formula; system; method; remark; Zr 3d5/2 XPS peak position on a binding-energy scale zeroed at the adsorbate-free surface's vacuum level and calibrated with one measured line [eV]
hydroxyl-covered monoclinic ZrO2(-111) with a bridging OH density of 4.5 × 10¹⁴ cm⁻²; "surface Zr atom (bonded to 6 O, and to O of the adsorbate; 1.8 Å below the adsorbate-free surface's top heavy atom; one of 2 alike) beside reacted HCOOH (split into CHO2 (on Zr) and H (on O)), coverage 0.75 per nm²"; HSE06 ΔSCF on r2SCAN+rVV10 geometries; "its lab check passed, but had no case like this; its calibration, in a metal, may not carry over; other products may be lower; less sure for a transition metal in a compound"; 186.27